{"formula": "AuAlAsBr", "sg": "Cc, No. 9", "case": "point defect Ga_Al, 1 out of 8", "xc": "PBEsol", "calculated widest gap near the Fermi level [eV]": 1.377, "calculated gap between filled and empty levels [eV]": 1.377}